When the 193Ir Mössbauer spectrum of CuIrAsO6 (space group C2/c) is calculated with r2SCAN, the δ(Ir) relative to metallic Ir is -0.05 mm/s.
We ran r2SCAN on V3Cr2Rh (space group P4/mmm) and found that its real relative permittivity (n² − k²) at 633 nm is 9.3 and its absorptive part ε$_2$ of the complex permittivity for 633 nm light is 32.
When ScHf$_3$S$_6$ (space group C2/m, No. 12) is calculated with r2SCAN, the cell volume per atom is 20 Å³/atom.
We ran r2SCAN+rVV10 on PbSe2 (space group Pa-3) and found that its energy spacing of the two uppermost valence bands is 0.00 eV.
We ran r2SCAN on Y2Pt4CuAl3 (space group P-4m2) and found that its unscreened Drude plasma energy is 4.19 eV, its minimum unscreened plasma energy over polarizations is 3.11 eV, its lowest plasmon energy is 15.74 eV, its plasmonic figure of merit −ε′/ε″ at 633 nm is 0.55, its solar-weighted absorptance of an optically thick sample is 37 % and its luminous transmittance of a 10 nm thick film is 33 %.
When CeZrGe$_2$O$_8$ (space group I-4m2, No. 119) is calculated with r2SCAN shifted to the HSE06 gap, the n$_o$(589 nm) is 2.06 and the refractive index n$_c$ at 589 nm is 2.09.
When beta-MnS (space group F-43m) is calculated with HSE06, the calculated direct band gap is 3.38 eV.
When Nd$_3$RuO$_7$ (space group Amm2, No. 38) is calculated with r2SCAN, the Ru-site V$_{zz}$ is 8.26 ×10²¹ V/m², the EFG asymmetry (Ru) is 0.07, the modulus of the ruthenium nuclear quadrupole coupling e²Qq/h is 91.8 MHz and the max. NQR freq. (Ru) is 27.5 MHz.